Calculated properties

The (21-31) surface plane of CaRh$_3$B$_2$ [P6/mmm, no. 191] was studied in r2SCAN, where its work function equals 3.72 eV.

The (10-11) surface plane of Y$_2$MnRu$_3$ [P6$_3$/mmc, no. 194] was studied in r2SCAN, where its work function equals 3.06 eV.

The (0001) surface plane of Mg$_3$Al [P6$_3$/mmc, no. 194] was studied in r2SCAN, where its work function equals 3.68 eV.

The (100) surface plane of A15 Ti$_3$Hg [Pm-3n, no. 223] was studied in r2SCAN, where its work function equals 3.74 eV.

The (11-2) surface of MgPt2Si2 [C2/m] was studied in r2SCAN, where its work function equals 4.31 eV.

The (01-12) surface of Sc2TiN3 [P-3m1] was studied in r2SCAN, where its work function equals 2.47 eV.

The (101) surface plane of Fe$_5$Ga$_2$Si [I4/mmm, no. 139] was studied in r2SCAN, where its work function equals 4.40 eV.

The (101) surface plane of rutile iridium(IV) oxide was studied in r2SCAN, where its work function equals 5.33 eV.

Within r2SCAN, the (170) surface plane of TbCuSi$_2$ [Cmcm, no. 63] is found to have a work function of 4.21 eV.

Within r2SCAN, the (01-11) surface of MnFe4Ga [P-3m1] is found to have a work function of 3.92 eV.

The (01-11) surface of PtAgBi2 [P-3m1] was studied in r2SCAN+rVV10, where its work function equals 4.30 eV.

Within r2SCAN, the (11-1) surface of Th2B2C3 [C2/m] is found to have a work function of 2.72 eV.

The (410) surface of TaCoB2 [Pnma] (no spin) was studied in r2SCAN, where its work function equals 4.53 eV.

Within r2SCAN, the (210) surface plane of Sc$_2$Pt [Pnma, no. 62] is found to have a work function of 3.73 eV.

Within r2SCAN, the (110) surface plane of Pd$_2$MnSn [Fm-3m, no. 225] is found to have a work function of 4.45 eV.

Within r2SCAN, the (010) surface plane of MgOsO$_4$ [Cmmm, no. 65] is found to have a work function of 5.91 eV.